Calculated properties

1. Li3S4V (space group I-42m): r2SCAN, static, by perturbation theory powder-averaged static SHG coefficient 14.57 pm/V, max. static d_eff (all polarizations parallel) 19.91 pm/V
2. B2Nb3O12Rb3 (space group P31m): r2SCAN, static, by perturbation theory powder-averaged static SHG coefficient 8.77 pm/V, max. static d_eff (all polarizations parallel) 15.42 pm/V
3. F2O2RbV (space group Amm2): r2SCAN, static, by perturbation theory powder-averaged static SHG coefficient 8.63 pm/V, max. static d_eff (all polarizations parallel) 13.30 pm/V
4. NaIO3·H2O (space group P1): r2SCAN, static, by perturbation theory powder-averaged static SHG coefficient 7.23 pm/V, max. static d_eff (all polarizations parallel) 13.69 pm/V
5. cesium tetrafluoroarsenate(III) (space group P21): r2SCAN, static, by perturbation theory powder-averaged static SHG coefficient 1.04 pm/V, max. static d_eff (all polarizations parallel) 1.76 pm/V
6. MoO6TiZn (space group R3): r2SCAN, static, by perturbation theory powder-averaged static SHG coefficient 23.41 pm/V, max. static d_eff (all polarizations parallel) 30.42 pm/V
7. potassium sodium niobate (space group R3): r2SCAN, static, by perturbation theory powder-averaged static SHG coefficient 15.69 pm/V, max. static d_eff (all polarizations parallel) 20.23 pm/V
8. O6PbTeTi (space group P312): r2SCAN, static, by perturbation theory powder-averaged static SHG coefficient 1.23 pm/V, max. static d_eff (all polarizations parallel) 1.78 pm/V
9. BeCFKO3 (space group P3): r2SCAN, static, by perturbation theory powder-averaged static SHG coefficient 0.78 pm/V, max. static d_eff (all polarizations parallel) 1.12 pm/V
10. Ba3Ge4O26Ta6 (space group P-62m): r2SCAN, static, by perturbation theory powder-averaged static SHG coefficient 0.02 pm/V, max. static d_eff (all polarizations parallel) 0.03 pm/V
11. beryllium carbonate (space group Ama2): r2SCAN, static, by perturbation theory powder-averaged static SHG coefficient 0.85 pm/V, max. static d_eff (all polarizations parallel) 1.20 pm/V
12. B2K3Nb3O12 (space group P31m): r2SCAN, static, by perturbation theory powder-averaged static SHG coefficient 8.88 pm/V, max. static d_eff (all polarizations parallel) 16.77 pm/V